According to PBEsol at r2SCAN's lattice, the (Al_{Si} + C_{Si}) complex in beta-Si₃N₄ (defect charge -1, Cs point symmetry) has a bond length C-N (the shortest at the defect) of 1.447 Å.
According to DD-r2SCAN, the (C_{N} + Hᵢ) complex in wurtzite AlN (space group P6₃mc) (lowest-energy configuration for each charge state) (remark: the pair may not be bound; not checked against measurements) has a lowest principal value of the elastic dipole (positive if it expands the crystal) (charge -2, Fermi level at the valence band top) of 2.3 eV, a middle principal value of the elastic dipole (positive if it expands the crystal) (charge -2, Fermi level at the valence band top) of 17.8 eV and a highest principal value of the elastic dipole (positive if it expands the crystal) (charge -2, Fermi level at the valence band top) of 18.2 eV.
At the B2GP-PLYP-D3(BJ)//ωB97X-D3(BJ) level, gaseous YCl2(OiPr) (name: dichloro(isopropoxo)yttrium) (remark: not checked against measurements) shows a vertical ionization energy of 10.38 eV, an adiabatic ionization energy of 9.51 eV, a vertical electron affinity of 0.92 eV, an adiabatic electron affinity of 1.09 eV and an anion vertical detachment energy of 1.29 eV.
According to optB88-vdW//rev-vdW-DF2, CH₃Cl_ads on rhodium (111) (remark: the same calculation in rev-vdW-DF2 missed its lab check) has an adsorption energy (negative if bound) of -0.63 eV and a formation energy (against CH4(g), HCl(g) and H2(g)) of 0.19 eV.